First-principles data

| Formula | Symmetry | Case | Theory | Remark | Result |
|---|---|---|---|---|---|
| Ag$_2$AuSiSe$_4$ | I$\bar{4}$2m | Si-site Al, substituted fraction x = 1/4 | SG4 | doubtful: it includes the strain energy of another functional's geometry | ΔE$_{sub}$ -0.39 eV |
| CaScPt2Al | I-4m2 | neutral Ca-on-Sc antisite, 45-atom cell, from the pure elements | DFT-LDA | doubtful: it includes the strain energy of another functional's geometry | defect formation energy 1.02 eV |
| OsRuTe$_2$Se$_2$ | C2 | - | PET-MAD-S 1.6 (machine-learned potential) | - | formation energy -0.27 eV atom⁻¹ |
| Al$_3$Ga$_2$Mg$_2$ (100) surface | C2/m | 4.7 Å thick layer | DFT-LDA | doubtful: it includes the strain energy of another functional's geometry | surface energy per unit area 0.92 J m⁻² |
| MgRb$_2$I$_4$ | I4/mmm | - | r2SCAN meta-GGA | - | bulk modulus B 14 GPa |
| AuRbTe | P6$_3$/mmc | - | HSE06 hybrid DFT | - | calculated gap between the highest occupied and lowest unoccupied levels 0.047 eV |
| CuPt$_2$Co | - | film with its surfaces parallel to the (110) planes, thickness ≈ 8 Å, Al substituted for the outermost Co | DFT-LDA | - | mean density of states in a window of roughly ±0.2 eV centred on E$_F$ 0.829 states/eV per atom; near-E$_F$ spin polarization -38.99 %; maximum local spin moment 1.834 μ_B |
| RhPtCoAl3 | P4mm | - | DFT (PBEsol) | - | magnetization M 0.11 Bohr magnetons per atom |
| Al$_3$P$_2$Sb | Imm2 | neutral P vacancy, 54 atoms/cell | HSE06 hybrid DFT | doubtful | total spin moment per cell 1 μ_B |
| SrCaMg4Ag2 | Pmm2 | - | LAK | doubtful: it includes the strain energy of another functional's geometry | formation energy -0.09 eV atom⁻¹ |
| GaCuNiLa (11$\bar{2}$0) surface | R3m | 10.5 Å thick layer | DFT (PBEsol) | - | electron work function 3.72 eV |
| Zr2Si | I4/mmm | (100) surface, 7.7 Å film | DFT (PBEsol) | - | mean density of states in a window of roughly ±0.2 eV centred on E$_F$ 1.149 states/eV per atom |
| Zn$_2$Sn$_2$PBiSb$_2$ | C2 | - | PET-OMAD-S (machine-learned potential) | - | modulus of rigidity (Hill average) 21.41 GPa; Young's modulus (Voigt–Reuss–Hill average) 55.88 GPa; highest zone-center phonon frequency of the computed cell 325.3 cm⁻¹; ΔE$_{mix}$ vs. C2 Zn$_2$Sn$_2$PSb$_3$ and C2 Zn$_2$Sn$_2$PBi$_3$ -0.287 meV atom⁻¹; ν$_{VRH}$ 0.305; aggregate compressional wave velocity V$_P$ 3.542 km/s |
| In$_5$AsSb$_4$ | I$\bar{4}$ | Sb-site Sn, substituted fraction x = 1/12 | r2SCAN meta-GGA | doubtful | ΔE$_{sub}$ 0.92 eV |
| CrNa$_2$F$_4$ | P2$_1$/c | - | HSEsol | - | calculated band gap 3.48 eV |
| WMo2Cr | P4mm | - | r2SCAN+rVV10 | - | volume 14.6 A^3/atom |